crystal & space group & case & theory & remark & result \\
\hline
WCrMn$_{4}$ & F$\bar{4}$3m, no. 216 & point defect Sb$_{\mathrm{Cr}}$, site fraction 1/4 & DFT-LDA & doubtful: it includes the strain energy of another functional's geometry & substitution energy E$_{sub}$ 0.77 eV \\
beta-molybdenum diboride & - & - & AM05 & - & N(E) within ~0.4 eV of E$_{F}$ 0.294 states/eV per atom \\